Compound  System  Functional  Remark  Minimum principal component of the elastic dipole tensor, charge state -2, Fermi level at the valence band maximum (positive for expansion) [eV]  Elastic dipole P_mid (intermediate eigenvalue, positive for outward expansion of the crystal), charge -2, EF = VBM [eV]  Largest principal value of the elastic dipole tensor in charge state -2 with the Fermi level at the VBM (positive for lattice expansion) [eV]
theta-Al2O3  (H_i + N_O) complex, ground-state configuration in each charge state  DD-r²SCAN  the pair may not be bound; not checked against measurements  9.6  11.1  19.2